Computed values

| Crystal | Space group | System | Method | Remark | Result |
|---|---|---|---|---|---|
| Mo5Se8Te2 | - | neutral Se vacancy (site 7 of 8) in a sheet, 30-atom cell | LDA | doubtful | ionization potential 5.30 eV |
| Ni3B | No. 82 | - | PBEsol | - | mean density of states in a window of roughly ±0.4 eV centred on EF 0.874 states/eV per atom; shear modulus (VRH average) 77.11 GPa; E_Hill 211.0 GPa; C11 334.4 GPa; C12 274.9 GPa; C13 196.5 GPa |
| (10-10) Ti4Ru surface | No. 166 | 7.7 Å thick film | HSE03 | - | mean density of states in a window of roughly ±0.2 eV centred on EF 0.692 states/eV per atom |
| (110) RhPt2Ni2Al5 surface | No. 123 | 6.2 Å thick film | r2SCAN | - | mean density of states in a window of roughly ±0.2 eV centred on EF 0.428 states/eV per atom |
| NbRh | - | (001) slab, roughly 11 Å in thickness, outermost Nb sites occupied by Ta | r2SCAN | - | work function Φ 4.49 eV |
| YScGa2N4 | No. 10 | point defect N(Sc) (q = 0), 32-atom cell, chemical potentials of the pure elements | HSE06 | doubtful: it includes the strain energy of another functional's geometry | formation enthalpy 7.31 eV |
| TiRh5Zn2 | No. 139 | point defect Vac(Rh) (q = 0) (next to 8 Rh and 4 Ti), 32-atom cell, chemical potentials of the pure elements | r²SCAN+SOC | doubtful: it includes the strain energy of another functional's geometry | formation enthalpy 2.83 eV |
| NaLiSiH6 | No. 149 | point defect Li(Si) (q = 0), supercell of 72 atoms | r2SCAN | doubtful | total magnetic moment per cell 0.327 μ_B; largest local magnetic moment (spin contribution) 0.006 μ_B |